Calculated properties

PBEsol run on scotlandite (PbSO₃) finished: calculated minimum direct energy gap = 3.273 eV